According to r2SCAN+D3(BJ), triclinic C16H11BrO (space group P1) has a V/N of 10.2 Å^3/atom.